Computed values

Within r²SCAN, Li5Ba3Cu2 (P4/mbm) is found to have a net magnetic moment of 0.0 μB per atom.
Within r²SCAN, CoAl6Si2 (P-62m) is found to have a net magnetic moment of 0.0 μB per atom.